DFT results

When Cd3S2Se in Fdd2, orthorhombic is calculated with r2SCAN+rVV10, the me* is 0.14 mₑ.